Simulation summary

crystal, space group, functional, result
Li2MgZrO4, P2/c, r2SCAN, mean atomic volume 10.0 A^3/atom
Fe2CrTcO6, No. 1, r²SCAN+U, calculated lowest direct bandgap 1.28 eV
MnNbV2O6, No. 146, r²SCAN+rVV10, mean atomic volume 10.8 A^3/atom
ZnIn2SnN4, Pm, r2SCAN, mean atomic volume 14.6 A^3/atom